DFT results

## clean TiO₂ anatase (101), ordered monolayer of the phosphonic acid C12H24F3O3P (R-PO(OH)2 → RPO3H* + H*, R = 12,12,12-trifluorododecyl, H* on a surface anion), 3.45 × 10¹⁴ molecules/cm², 2 per cell
rev-vdW-DF2 results
remark: not checked against measurements
per-molecule reaction energy ΔE_r (from the uncoated surface and gaseous reactant, ΔE_r < 0 favorable): -3.07 eV
monolayer formation energy per unit area from the uncoated surface and the gas (negative if favourable): -10.6 eV/nm²

## pristine (100) face of MgO, ordered monolayer of the amine C12H27N (R-NH2 → RNH2*, R = dodecyl), 4.55 × 10¹⁴ molecules/cm², 2 per cell
rev-vdW-DF2 results
remark: not checked against measurements
per-molecule reaction energy ΔE_r (from the uncoated surface and gaseous reactant, ΔE_r < 0 favorable): -1.57 eV
monolayer formation energy per unit area from the uncoated surface and the gas (negative if favourable): -7.1 eV/nm²

## bare La₂O₃(0001) in its hexagonal polymorph, ordered monolayer of the sulfonic acid C6H6O3S (R-SO3H → RSO3* + H*, R = phenyl, H* on a surface anion), 3.74 × 10¹⁴ molecules/cm², 2 per cell
r2SCAN+rVV10 on rev-vdW-DF2 geometries results
remark: not checked against measurements; includes a rearrangement of the surface
per-molecule reaction energy ΔE_r (from the uncoated surface and gaseous reactant, ΔE_r < 0 favorable): -3.15 eV

## bare Ta(110), ordered monolayer of C6H6O (R-OH → RO* + ½ H2, R = phenyl), 5.21 molecules per nm², 2 per cell
rev-vdW-DF2 results
remark: not checked against measurements
per-molecule reaction energy ΔE_r (from the uncoated surface and gaseous reactant, ΔE_r < 0 favorable): -2.29 eV
monolayer formation energy per unit area from the uncoated surface and the gas (negative if favourable): -11.9 eV/nm²
Φ_bare: 5.01 eV

## clean (001) surface of monoclinic ZrO₂, ordered monolayer of the sulfonic acid C10H5F17O3S (R-SO3H → RSO3* + H*, R = 1H,1H,2H,2H-perfluorodecyl, H* on a surface anion), 1.86 × 10¹⁴ molecules/cm², 1 per cell
rev-vdW-DF2 results
remark: not checked against measurements; the surface may rebuild to a lower form; includes a rearrangement of the surface
per-molecule reaction energy ΔE_r (from the uncoated surface and gaseous reactant, ΔE_r < 0 favorable): -3.53 eV
monolayer formation energy per unit area from the uncoated surface and the gas (negative if favourable): -6.6 eV/nm²

## Si(111), with one OH on each top Si atom, ordered monolayer of the aminosilane C14H16F17NSi (O-H* + R-SiMe2(NMe2) → O-SiMe2R* + HNMe2, R = 1H,1H,2H,2H-perfluorodecyl), 2.23 × 10¹⁴ molecules/cm², 2 per cell
optB88-vdW on rev-vdW-DF2 geometries results
remark: not checked against measurements
per-molecule reaction energy ΔE_r (from the uncoated surface and gaseous reactant, ΔE_r < 0 favorable): -1.95 eV

## bare Ru(0001), ordered monolayer of the carboxylic acid C12H25NO2 (R-COOH → RCOO* + ½ H2, R = 11-aminoundecyl), 5.29 molecules per nm², 1 per cell
rev-vdW-DF2 results
remark: not checked against measurements
per-molecule reaction energy ΔE_r (from the uncoated surface and gaseous reactant, ΔE_r < 0 favorable): -2.22 eV
monolayer formation energy per unit area from the uncoated surface and the gas (negative if favourable): -11.7 eV/nm²
Φ_bare: 5.35 eV

## adsorbate-free rutile-type SnO₂(110), ordered monolayer of C6H6O (R-OH → RO* + H*, R = phenyl, H* on a surface anion), 4.66 × 10¹⁴ molecules/cm², 2 per cell
r2SCAN+rVV10 on rev-vdW-DF2 geometries results
remark: not checked against measurements; sensitive to the slab's thickness
per-molecule reaction energy ΔE_r (from the uncoated surface and gaseous reactant, ΔE_r < 0 favorable): -1.87 eV